We ran r²SCAN+rVV10 on MgBi3 [Imm2] and found that its imaginary part of the dielectric constant due to interband transitions at 0.5 eV is 54, its imaginary part of the dielectric constant due to interband transitions at 0.75 eV is 61, its imaginary part of the dielectric constant due to interband transitions at 1 eV is 47, its imaginary part of the dielectric constant due to interband transitions at 1.25 eV is 34, its imaginary part of the dielectric constant due to interband transitions at 1.5 eV is 32 and its imaginary part of the dielectric constant due to interband transitions at 2 eV is 28.
We ran r2SCAN on intermetallic Ti$_{3}$Sn [I4/mmm] and found that its imaginary part of the dielectric constant due to interband transitions at 0.5 eV is 50, its imaginary part of the dielectric constant due to interband transitions at 0.75 eV is 41, its imaginary part of the dielectric constant due to interband transitions at 1 eV is 37, its imaginary part of the dielectric constant due to interband transitions at 1.25 eV is 33, its imaginary part of the dielectric constant due to interband transitions at 1.5 eV is 28 and its imaginary part of the dielectric constant due to interband transitions at 2 eV is 23.
We ran r2SCAN on intermetallic MoRhPt$_{4}$ [C2/m] and found that its imaginary part of the dielectric constant due to interband transitions at 0.5 eV is 160, its imaginary part of the dielectric constant due to interband transitions at 0.75 eV is 87, its imaginary part of the dielectric constant due to interband transitions at 1 eV is 68, its imaginary part of the dielectric constant due to interband transitions at 1.25 eV is 63, its imaginary part of the dielectric constant due to interband transitions at 1.5 eV is 59 and its imaginary part of the dielectric constant due to interband transitions at 2 eV is 40.
When InCu4Dy [F-43m] is calculated with r2SCAN, the imaginary part of the dielectric constant due to interband transitions at 0.5 eV is 0.05, the imaginary part of the dielectric constant due to interband transitions at 0.75 eV is 4.5, the imaginary part of the dielectric constant due to interband transitions at 1 eV is 35, the imaginary part of the dielectric constant due to interband transitions at 1.25 eV is 54, the imaginary part of the dielectric constant due to interband transitions at 1.5 eV is 91 and the imaginary part of the dielectric constant due to interband transitions at 2 eV is 36.
When Sc$_{4}$AuAsSe$_{2}$ [P2/m] is calculated with r2SCAN, the imaginary part of the dielectric constant due to interband transitions at 0.5 eV is 51, the imaginary part of the dielectric constant due to interband transitions at 0.75 eV is 33, the imaginary part of the dielectric constant due to interband transitions at 1 eV is 15, the imaginary part of the dielectric constant due to interband transitions at 1.25 eV is 11, the imaginary part of the dielectric constant due to interband transitions at 1.5 eV is 9.4 and the imaginary part of the dielectric constant due to interband transitions at 2 eV is 11.
When Ca2HfNbN4 [P2/m] is calculated with r2SCAN, the imaginary part of the dielectric constant due to interband transitions at 0.5 eV is 2.6, the imaginary part of the dielectric constant due to interband transitions at 0.75 eV is 0.86, the imaginary part of the dielectric constant due to interband transitions at 1 eV is 1.0, the imaginary part of the dielectric constant due to interband transitions at 1.25 eV is 2.0, the imaginary part of the dielectric constant due to interband transitions at 1.5 eV is 1.1 and the imaginary part of the dielectric constant due to interband transitions at 2 eV is 0.70.
We ran r2SCAN on LaRuGa2 [P21/m] and found that its imaginary part of the dielectric constant due to interband transitions at 0.5 eV is 27, its imaginary part of the dielectric constant due to interband transitions at 0.75 eV is 40, its imaginary part of the dielectric constant due to interband transitions at 1 eV is 36, its imaginary part of the dielectric constant due to interband transitions at 1.25 eV is 29, its imaginary part of the dielectric constant due to interband transitions at 1.5 eV is 27 and its imaginary part of the dielectric constant due to interband transitions at 2 eV is 26.
We ran r2SCAN on intermetallic PdAg$_{2}$Zn$_{5}$ [I4/mmm] and found that its imaginary part of the dielectric constant due to interband transitions at 3 eV is 9.1 and its imaginary part of the dielectric constant due to interband transitions at 5 eV is 4.8.
We ran r2SCAN on yttrium cobalt rhodium silicide (YCo$_{2}$RhSi$_{2}$) [Imma] and found that its imaginary part of the dielectric constant due to interband transitions at 0.5 eV is 41, its imaginary part of the dielectric constant due to interband transitions at 0.75 eV is 39, its imaginary part of the dielectric constant due to interband transitions at 1 eV is 30, its imaginary part of the dielectric constant due to interband transitions at 1.25 eV is 35, its imaginary part of the dielectric constant due to interband transitions at 1.5 eV is 31 and its imaginary part of the dielectric constant due to interband transitions at 2 eV is 18.
When yttrium scandium gold nitride (Y$_{2}$ScAuN) [P4/mmm] is calculated with r2SCAN, the imaginary part of the dielectric constant due to interband transitions at 3 eV is 8.2 and the imaginary part of the dielectric constant due to interband transitions at 5 eV is 6.7.
We ran r2SCAN on intermetallic ErAl [Pbcm] and found that its imaginary part of the dielectric constant due to interband transitions at 0.5 eV is 68, its imaginary part of the dielectric constant due to interband transitions at 0.75 eV is 48, its imaginary part of the dielectric constant due to interband transitions at 1 eV is 42, its imaginary part of the dielectric constant due to interband transitions at 1.25 eV is 31, its imaginary part of the dielectric constant due to interband transitions at 1.5 eV is 31 and its imaginary part of the dielectric constant due to interband transitions at 2 eV is 19.
When intermetallic SrLa$_{3}$Pd$_{8}$ [R3m] is calculated with r2SCAN, the imaginary part of the dielectric constant due to interband transitions at 3 eV is 18 and the imaginary part of the dielectric constant due to interband transitions at 5 eV is 8.2.
We ran r2SCAN on WNi6Ir [Fmmm] and found that its imaginary part of the dielectric constant due to interband transitions at 0.5 eV is 139, its imaginary part of the dielectric constant due to interband transitions at 0.75 eV is 111, its imaginary part of the dielectric constant due to interband transitions at 1 eV is 82, its imaginary part of the dielectric constant due to interband transitions at 1.25 eV is 56, its imaginary part of the dielectric constant due to interband transitions at 1.5 eV is 44 and its imaginary part of the dielectric constant due to interband transitions at 2 eV is 32.
When intermetallic Pt$_{2}$Al [Pmma] is calculated with r2SCAN, the imaginary part of the dielectric constant due to interband transitions at 0.5 eV is 38, the imaginary part of the dielectric constant due to interband transitions at 0.75 eV is 30, the imaginary part of the dielectric constant due to interband transitions at 1 eV is 35, the imaginary part of the dielectric constant due to interband transitions at 1.25 eV is 41, the imaginary part of the dielectric constant due to interband transitions at 1.5 eV is 41 and the imaginary part of the dielectric constant due to interband transitions at 2 eV is 35.
When intermetallic SrScAl$_{4}$ [F$\bar{4}$3m] is calculated with r2SCAN, the imaginary part of the dielectric constant due to interband transitions at 0.5 eV is 89, the imaginary part of the dielectric constant due to interband transitions at 0.75 eV is 47, the imaginary part of the dielectric constant due to interband transitions at 1 eV is 24, the imaginary part of the dielectric constant due to interband transitions at 1.25 eV is 22, the imaginary part of the dielectric constant due to interband transitions at 1.5 eV is 19 and the imaginary part of the dielectric constant due to interband transitions at 2 eV is 31.
When intermetallic Rh$_{2}$PtCu [I$\bar{4}$m2] is calculated with r2SCAN, the imaginary part of the dielectric constant due to interband transitions at 3 eV is 14 and the imaginary part of the dielectric constant due to interband transitions at 5 eV is 5.1.
We ran r2SCAN on intermetallic MgAgAu$_{2}$ [Pmmn] and found that its imaginary part of the dielectric constant due to interband transitions at 0.5 eV is 54, its imaginary part of the dielectric constant due to interband transitions at 0.75 eV is 61, its imaginary part of the dielectric constant due to interband transitions at 1 eV is 35, its imaginary part of the dielectric constant due to interband transitions at 1.25 eV is 30, its imaginary part of the dielectric constant due to interband transitions at 1.5 eV is 16 and its imaginary part of the dielectric constant due to interband transitions at 2 eV is 6.7.
We ran r2SCAN on ordered Ba$_{0.5}$Sr$_{0.5}$AlGe [P$\bar{3}$m1] and found that its imaginary part of the dielectric constant due to interband transitions at 3 eV is 14 and its imaginary part of the dielectric constant due to interband transitions at 5 eV is 7.1.
When intermetallic SrPd$_{2}$ZnGa [I$\bar{4}$m2] is calculated with r2SCAN, the imaginary part of the dielectric constant due to interband transitions at 3 eV is 7.3 and the imaginary part of the dielectric constant due to interband transitions at 5 eV is 3.3.
When indium arsenide (In$_{8}$As) [I4/mmm] is calculated with r2SCAN, the imaginary part of the dielectric constant due to interband transitions at 0.5 eV is 199, the imaginary part of the dielectric constant due to interband transitions at 0.75 eV is 127, the imaginary part of the dielectric constant due to interband transitions at 1 eV is 81, the imaginary part of the dielectric constant due to interband transitions at 1.25 eV is 56, the imaginary part of the dielectric constant due to interband transitions at 1.5 eV is 41 and the imaginary part of the dielectric constant due to interband transitions at 2 eV is 23.
When intermetallic SrMg$_{2}$Cd$_{4}$ [I4/mmm] is calculated with r2SCAN, the imaginary part of the dielectric constant due to interband transitions at 0.5 eV is 38, the imaginary part of the dielectric constant due to interband transitions at 0.75 eV is 52, the imaginary part of the dielectric constant due to interband transitions at 1 eV is 58, the imaginary part of the dielectric constant due to interband transitions at 1.25 eV is 61, the imaginary part of the dielectric constant due to interband transitions at 1.5 eV is 38 and the imaginary part of the dielectric constant due to interband transitions at 2 eV is 24.
We ran r2SCAN on LaYCu$_{2}$GeSi [P3m1] and found that its imaginary part of the dielectric constant due to interband transitions at 3 eV is 11 and its imaginary part of the dielectric constant due to interband transitions at 5 eV is 9.2.
When intermetallic Rh$_{5}$IrPt$_{2}$ [I4/mmm] is calculated with r2SCAN, the imaginary part of the dielectric constant due to interband transitions at 3 eV is 15 and the imaginary part of the dielectric constant due to interband transitions at 5 eV is 4.0.
When gadolinium cobalt silicide (GdCo$_{2}$Si$_{2}$) [I4/mmm] is calculated with r2SCAN, the imaginary part of the dielectric constant due to interband transitions at 0.5 eV is 60, the imaginary part of the dielectric constant due to interband transitions at 0.75 eV is 50, the imaginary part of the dielectric constant due to interband transitions at 1 eV is 32, the imaginary part of the dielectric constant due to interband transitions at 1.25 eV is 24, the imaginary part of the dielectric constant due to interband transitions at 1.5 eV is 17 and the imaginary part of the dielectric constant due to interband transitions at 2 eV is 14.